SnGe (space group P-6m2) by DFT-PBEsol → density of states N(E) averaged over approximately EF ± 0.2 eV 0.058 states/eV per atom
Sn2NbSe6 (space group C2/m), atomically thin sheet, 1 ML by DFT (LDA) → density of states N(E) averaged over approximately EF ± 0.2 eV 0.249 states/eV per atom
CuMgAs(001) slab (space group P4/nmm), t_film = 19.0 Å by RPBE → density of states N(E) averaged over approximately EF ± 0.2 eV 0.075 states/eV per atom
hcp Os by DFT-PBE → density of states N(E) averaged over approximately EF ± 0.2 eV 0.586 states/eV per atom, mean magnitude of the group velocity on the Fermi surface 8.041 10⁵ m/s